Simulation summary

According to PBEsol ΔSCF on r2SCAN+rVV10 geometries, a surface Co atom (bonded to 7 Si, and to Si of the adsorbate; 0.5 Å below the adsorbate-free surface's top heavy atom; one of 2 alike) beside reacted Si2H6 (split into SiH3 (on Co) and SiH3 (on Co and Si)) on Si-terminated bare CoSi2(111) surface (outermost trilayer Si-Co-Si) (coverage = 0.91/nm2) (remark: its lab check passed, but had no case like this; its calibration, in a metal, may not carry over; other products may be lower) has a Co 2p3/2 BE (vs. E_F, one-point calibration to experiment) of 778.57 eV.
According to PBEsol, Ni on B's site in BN (F-43m) (neutral, 3 unpaired electrons) (remark: its small supercell probably lowers the symmetry; from a small supercell, whose images affect the defect strongly) has a Ni self-force constant along the softest principal axis of 29.3 eV/Å², an on-site force constant of Ni along the intermediate principal axis of 29.3 eV/Å² and an on-site IFC of Ni (stiffest axis) of 29.6 eV/Å².
According to rev-vdW-DF2, HN(CH3)2_ads → N(CH3)2_ads + H_ads on silicon-terminated NbSi2(10-12) (remark: not checked against measurements) has a surface reaction energy ΔE, each adsorbate in its own cell of -0.63 eV.
At the r2SCAN+rVV10 level, SiMe3(OEt) adsorbed on hydroxylated monoclinic ZrO2(-111), with 4.5 bridging OH per nm² (coverage 0.75 per nm², intact) (remark: a bond of the surface opens) shows a net QTAIM charge of the adsorbate of 0.02 e and an adsorption-induced vacuum level shift of -0.74 eV.
According to PBEsol, W at the (11-22)[1-100] symmetric tilt boundary in hexagonal close-packed Ru (1.06 solute atoms/nm²) (remark: the same calculation in r2SCAN missed its lab check) has an impurity segregation energy at its preferred segregation site, relative to its preferred site in bulk ruthenium (negative if bound) of -0.18 eV.
At the r2SCAN with semicore states level, an O atom (bonded to 1 In, 1 Ga and 2 Zn at 1.88 to 2.35 Å) in am-InGaZnO4 (quenched sample no. 7, free of defects) (remark: such values missed their lab check; a learned potential made the glass) shows an electric quadrupole coupling constant C_Q of the O-17 nucleus of 1.61 MHz.
At the ωB97M-V//r2SCAN+rVV10 level, the reaction C2H5* → H* + C2H4(g) (β-hydride elimination; the group's β H atom goes to a surface Ga atom that is two bonds from its site) at two neighbouring top atoms (Ga-C2H5 and Ga-H) on H-passivated GaN(0001), except at the reaction site (3/4 ML H, 1.05 nm² supercell) (remark: not checked against measurements) shows a ΔE_rxn (separated products) of 1.73 eV, a ΔE_rxn (adsorbed products, before desorption) of 0.87 eV and an E_des (product) of 0.86 eV.
According to harmonic transition-state theory on RPBE//rev-vdW-DF2, the elementary step CH2C(CH2)N* + * → CH2CN* + CH2* on Cu(111) has a 200 °C forward rate constant, log10(k/s⁻¹) of 1.2, a 300 °C forward rate constant, log10(k/s⁻¹) of 3.4, a 400 °C forward rate constant, log10(k/s⁻¹) of 5.0 and a log10(k_rev/s⁻¹) at 300 °C, per site at unit coverages of 5.8.
At the LAK on r2SCAN geometries level, an O atom (neighbours Ga at 1.81 Å (which has 4 O), Zn at 2.03 Å (4 O), In at 2.13 Å (4 O), Zn at 2.37 Å (4 O); 3.45 Å from the defect) at an O vacancy (charge +1; the missing O was bonded to 2 In and 1 Zn; nearest metals In at 2.1 Å, In at 2.3 Å, Zn at 2.3 Å, In at 3.0 Å and In at 3.2 Å) in a-InGaZnO (In:Ga:Zn = 2:1:3) (remark: not checked against measurements; a learned potential made the glass; this form is never the stable one in HSE06) shows a one-third of the trace of the ¹⁷O hyperfine tensor of -47.4 MHz, a smallest-magnitude ¹⁷O A-tensor principal component of -38.3 MHz, a principal ¹⁷O HFCC (middle in magnitude) of -38.6 MHz and a principal value of A(¹⁷O) with the largest magnitude of -65.3 MHz.
At the CCSD(T)//ωB97X-D3(BJ) level, the gas-phase dissociative ionization e⁻ + AlMe3(OMe2) → AlMe2(OMe2)⁺ + CH3 + 2 e⁻ (remark: not checked against measurements) shows a 0 K thermochemical threshold energy of 8.36 eV.
According to HSE06 + Boltzmann transport with a constant relaxation time, LuCoC2 (Amm2) (r2SCAN structure, axes a < b < c) (remark: the same calculation in r2SCAN missed its lab check on Hall coefficients for a constant mean free path; a component's sign depends on the scattering that is assumed; so anisotropic that a polycrystal's value can lie far from the mean) has a low-field Hall coefficient R_0 for H ∥ a at T = 295 K of 8.62 ×10⁻¹⁰ m³/C, a 295 K ordinary Hall coeff. (low field, B along b, − for electrons, + for holes) of 2.94 ×10⁻¹⁰ m³/C, a low-field ordinary Hall coefficient R_H at 295 K for B ∥ c of -10.1 ×10⁻¹⁰ m³/C and an orientation-averaged normal Hall coefficient at 295 K (low field, negative for n-type conduction) of 0.494 ×10⁻¹⁰ m³/C.
According to r2SCAN on r2SCAN+rVV10 geometries, a free-standing (001) film of 6 cation layers cut from tetragonal (P42/nmc) Hf0.5Zr0.5O2 (indexed on a 3.6 × 3.6 × 5.2 Å cell, Hf and Zr in alternate planes, with 2 NH3 taken up on each face per 26 Å² cell) (remark: not checked against measurements; it may have no barrier to the lower form; only metastable) has a surface energy (mean of both faces, relative to the crystal and free NH3 at 0 K) of 0.53 J/m2, a ΔE vs. bulk m-phase (P21/c) and free NH3 at 0 K of 255.0 meV per cation and a total-energy change on adsorption per NH3 added to the pristine slab (negative if stabilizing) of -0.717 eV.
According to rev-vdW-DF2, the elementary step BH2OC(CH3)(CHC(CH3)(O))(ads) → acac(ads) + BH2(ads) on the Rh(111) surface (acac: acetylacetonate) (remark: not checked against measurements) has a surface reaction energy ΔE, each adsorbate in its own cell of 0.11 eV.
At the r2SCAN on PBEsol geometries level, randomly placed interstitial O atoms in Al3Nb (I4/mmm) (D022 structure, 6.2 per 100 lattice sites) shows a N(E_F) of 0.091 states/(eV atom).
According to rev-vdW-DF2, a vacancy of S beside a vacancy of S across the layer in free-standing monolayer 1T-ZrS2 (remark: depends on the cell's size; the same atoms are lower as another defect; not checked against measurements) has an E_f^0 referenced to α-sulfur of 6.23 eV, a neutral-state formation energy at the Zr-rich chemical potential limit of 1.53 eV and a neutral-state formation energy at the S-rich chemical potential limit of 6.23 eV.
At the r2SCAN level, indium phosphide (F-43m) ((111)[11-2] shear at a constant hydrostatic pressure of 4 GPa, other stress components relaxed, stress and strain relative to the hydrostatic state) shows a true (Cauchy) shear stress when sheared by 42% of 3.66 GPa.
According to PBEsol ΔSCF on r2SCAN+rVV10 geometries, a surface Si atom (bonded to 3 Si, and to C of the adsorbate; 0.2 Å below the adsorbate-free surface's top heavy atom) beside reacted AlMe3 (split into C2H6Al (on Si) and CH3 (on Si)) on bare Si(100), with buckled dimers (p(2×2)) (coverage 0.85 per nm²) (remark: its lab check passed, but had no case like this; other products may be lower) has a binding energy E_b of the silicon 2p3/2 level with respect to the vacuum level of the surface without adsorbates (calibrated to one measured line) of 104.53 eV and a Si 2p3/2 CLS relative to the substrate component of 0.19 eV.
At the HSE06 level, polar orthorhombic ZrO2 whose cation sites are 6.25% Gd and 3.12% Si, with 1.56% of the O sites vacant to compensate (cell and ions relaxed to zero stress, single Zr29Gd2SiO63 SQS cell) (remark: not checked against measurements; 4f levels left out) shows a computed VBM–CBM gap (counting any defect levels) of 5.30 eV.
At the r2SCAN+rVV10//rev-vdW-DF2 level, the reaction Ni(tmeda)Cl2(g) + 5 SiH2I2(g) → NiSi2(s) + tmeda(g) + 1/2 SiCl4(g) + 5/2 SiI4(g) + 5 H2(g) (tmeda: tetramethylethylenediamine) (remark: this method missed its lab check, putting depositions too far uphill) shows a reaction energy without zero-point or thermal corrections of -1.55 eV, a free energy of reaction, ΔG_r, at 200 °C and a partial pressure of 1 bar for each gas of -3.04 eV, a free energy of reaction, ΔG_r, at 300 °C and a partial pressure of 1 bar for each gas of -3.29 eV and a free energy of reaction, ΔG_r, at 400 °C and a partial pressure of 1 bar for each gas of -3.56 eV.
According to HSE06 on r2SCAN+rVV10 geometries, polar orthorhombic (Pca21) HfO2 ((111) film at -2% biaxial strain) (remark: not checked against measurements) has a computed VBM–CBM gap of 6.15 eV.
At the r2SCAN+rVV10 level, the reaction In(C2H5)* + F* + Zn(C2H5)2(g) → In(C2H5)2* + ZnF(C2H5)(g) at a top In atom (originally bonded to 3 O and 3 F) on fluorinated bixbyite In2O3(111) with 3.4 F/nm² (1.78 nm² surface cell) (remark: not checked against measurements; a state may be metastable) shows a reaction energy of ligand uptake of 2.17 eV.
At the r2SCAN+rVV10 level, one He atom on free-standing monolayer h-BN with a single N vacancy (the relaxed defect's two sides differ, and one is called the upper, at the transition state for passing through) shows an energy cost of deforming the sheet of 1.07 eV and a net spin magnetic moment μ_s of 1 μB.
At the HSE06 level, As on Ga's site near the interface of Al2O3 on As-terminated In0.5Ga0.5As(001) (8.4 Å into the In0.5Ga0.5As from interface 2, the lower As-terminated (001) face of In0.5Ga0.5As against Al2O3, at a site bonded to 4 As) (remark: one site in one model; this method missed its lab check) shows a (+2/+1) charge transition level above the VBM of In0.5Ga0.5As of 0.19 eV, an E_C − E_t (+2/+1, In0.5Ga0.5As) of 0.33 eV, an ε(+2/+1) − E_VBM, a-Al2O3 of 3.77 eV, an E_CBM(a-Al2O3) − ε(+2/+1) of 1.66 eV, a (+1/0) charge transition level above the VBM of In0.5Ga0.5As of 0.45 eV and an E_C − E_t (+1/0, In0.5Ga0.5As) of 0.07 eV.
At the scalar-relativistic PBE0 level, the Cu + Ag system (two neutral atoms in free space) (lowest potential curve found, separated-atom asymptote set to zero) (remark: not checked against measurements) shows a pair potential V(r) at r = 2.2 Å of -1.529 eV.
According to r2SCAN+rVV10 on rescaled rev-vdW-DF2 geometries, inward diffusion of N at the Si-terminated MnP-type RhSi(011) surface (axes b < a < c, 1.3 N atoms/nm², from its most stable site up to 2.15 Å deep to that 2.15 to 4.3 Å deep) (remark: not checked against measurements; a whole plane shifted sideways, so it may depend on the slab's size) has an overall energy barrier without zero-point correction of 1.63 eV.
According to r2SCAN, interstitial B in rutile GeO2 (P42/mnm) (in the lowest form on its migration path) (remark: not checked against measurements) has a lowest eigenvalue of the elastic dipole tensor in charge state +3, with the Fermi level at the VBM (positive for lattice expansion) of 13.4 eV, a median eigenvalue of P_ij for q = +3 and E_F = E_v (positive = lattice expansion) of 13.4 eV and a maximum eigenvalue of the elastic dipole tensor P_ij for q = +3 and E_F = E_VBM (positive = expansive) of 15.4 eV.
According to ωB97X-D3(BJ), gaseous Rh(hfac)(CO)2 (name: dicarbonyl(hexafluoroacetylacetonato)rhodium) has a ZPE correction of 2.334 eV.
According to rev-vdW-DF2, an adlayer of N(CH3)2 on Hf/N-terminated HfN(100) (1.03 nm² cell) (remark: a forced packing, past saturation; the program warned about an electronic state) has a surface work function at 6.8 adsorbates/nm² of 2.98 eV, an average Bader charge per adsorbate at a coverage of 6.8 nm⁻² of -0.59 e, a surface work function at 7.8 adsorbates/nm² of 2.86 eV and an average Bader charge per adsorbate at a coverage of 7.8 nm⁻² of -0.59 e.
At the r2SCAN + defect scattering theory level, the C_{i} defect in ditantalum silicide (I4/mcm) (remark: not checked against measurements; spin-orbit coupling would change it) shows an orientationally averaged specific residual resistivity (dilute limit) of 36.3 μΩ cm per at.%, an a-axis residual resistivity per atomic percent in the dilute limit of 42.1 μΩ cm per at.% and a specific residual resistivity along the c axis (dilute limit) of 24.7 μΩ cm per at.%.
According to B2GP-PLYP-D3(BJ)//ωB97X-D3(BJ), the gas-phase ion-pair formation e⁻ + MgCp(SH) → MgCp⁺ + SH⁻ + e⁻ (remark: not checked against measurements) has a 0 K thermochemical threshold energy of 7.99 eV.
According to r2SCAN, an O atom (bonded to 1 Ga and 3 Zn; 3.61 Å from the defect) at interstitial H (charge +1; as a hydroxyl; nearest metals In at 2.5 Å, Zn at 2.5 Å, Zn at 2.5 Å, Zn at 2.7 Å and In at 2.8 Å) in a-InGaZnO (In:Ga:Zn = 1:1:4) (remark: not checked against measurements; a learned potential made the glass; includes a lasting rearrangement of the glass; without the cell's charged background, about 0.2 eV higher per unit of positive charge; with the core hole its sign may differ) has an initial-state O 1s core-level shift (CLS) from the mean O binding energy in the defect-free film of 0.29 eV and an initial-state O 1s core-level binding energy shift relative to the same atom in the defect-free structure of 0.25 eV.
At the PBEsol on rescaled r2SCAN geometries (VASP) level, Ni interstitial at the (111) CTB in germanium (Fd-3m) (q = 0) (remark: not checked against measurements) shows a minimum segregation energy over the fault sites (E_seg < 0 when bound) of -0.165 eV.